Computed values

Q: What does optB88-vdW//rev-vdW-DF2 give for the SiCl2/Mo(111) adsorption system (remark: the same calculation in rev-vdW-DF2 missed its lab check on binding energies; some starts fell apart, so it may be short-lived)?
A: The harmonic free energy of adsorption at 10 Pa (200 °C) is -2.11 eV, the harmonic free energy of adsorption at 10 Pa (300 °C) is -1.86 eV and the harmonic free energy of adsorption at 10 Pa (400 °C) is -1.60 eV.

Task: estimate the r2SCAN+rVV10//rev-vdW-DF2 result for SiBr4 on tetragonal MoSi2(112) with Si termination (remark: the same calculation in rev-vdW-DF2 missed its lab check on binding energies).
Answer: harmonic free energy of adsorption at 10 Pa (200 °C) 0.72 eV, harmonic free energy of adsorption at 10 Pa (300 °C) 0.97 eV and harmonic free energy of adsorption at 10 Pa (400 °C) 1.22 eV

Task: estimate the rev-vdW-DF2 result for the PF3/Rh(111) adsorption system (remark: this method missed its lab check on binding energies).
Answer: harmonic free energy of adsorption at 10 Pa (200 °C) -0.54 eV, harmonic free energy of adsorption at 10 Pa (300 °C) -0.29 eV and harmonic free energy of adsorption at 10 Pa (400 °C) -0.04 eV

Q: What does optB88-vdW//rev-vdW-DF2 give for the CO/Ru(0001) adsorption system (remark: the same calculation in rev-vdW-DF2 missed its lab check on binding energies)?
A: The harmonic free energy of adsorption at 10 Pa (200 °C) is -0.85 eV, the harmonic free energy of adsorption at 10 Pa (300 °C) is -0.62 eV and the harmonic free energy of adsorption at 10 Pa (400 °C) is -0.40 eV.

Task: estimate the optB88-vdW//rev-vdW-DF2 result for SiClI3 on the Si-terminated (021) facet of TiSi2 in the C49 structure (axis convention a < c < b) (remark: the same calculation in rev-vdW-DF2 missed its lab check on binding energies; some starts fell apart, so it may be short-lived).
Answer: harmonic free energy of adsorption at 10 Pa (200 °C) 0.63 eV, harmonic free energy of adsorption at 10 Pa (300 °C) 0.90 eV and harmonic free energy of adsorption at 10 Pa (400 °C) 1.16 eV

Q: What does RPBE//rev-vdW-DF2 give for Hhfac adsorbed on Ir(211) (Hhfac: hexafluoroacetylacetone (enol)) (remark: the same calculation in rev-vdW-DF2 missed its lab check on binding energies)?
A: The harmonic free energy of adsorption at 10 Pa (200 °C) is 0.72 eV, the harmonic free energy of adsorption at 10 Pa (300 °C) is 1.02 eV and the harmonic free energy of adsorption at 10 Pa (400 °C) is 1.32 eV.

Q: What does optB88-vdW//rev-vdW-DF2 give for AlClI2 adspecies on the Al termination of Al3Ti(110) (remark: the same calculation in rev-vdW-DF2 missed its lab check on binding energies; some starts fell apart, so it may be short-lived)?
A: The harmonic free energy of adsorption at 10 Pa (200 °C) is -0.92 eV, the harmonic free energy of adsorption at 10 Pa (300 °C) is -0.65 eV and the harmonic free energy of adsorption at 10 Pa (400 °C) is -0.38 eV.

Q: What does rev-vdW-DF2 give for HiPr-amd adsorbed on Co/Si-terminated CoSi2(110) (HiPr-amd: N,N'-diisopropylacetamidine) (remark: this method missed its lab check on binding energies)?
A: The harmonic free energy of adsorption at 10 Pa (200 °C) is -0.12 eV, the harmonic free energy of adsorption at 10 Pa (300 °C) is 0.22 eV and the harmonic free energy of adsorption at 10 Pa (400 °C) is 0.55 eV.

Task: estimate the rev-vdW-DF2 result for the AlCl2F adsorbate on the Al/Rh-terminated RhAl(110) facet (remark: this method missed its lab check on binding energies; some starts fell apart, so it may be short-lived).
Answer: harmonic free energy of adsorption at 10 Pa (200 °C) -0.73 eV, harmonic free energy of adsorption at 10 Pa (300 °C) -0.46 eV and harmonic free energy of adsorption at 10 Pa (400 °C) -0.21 eV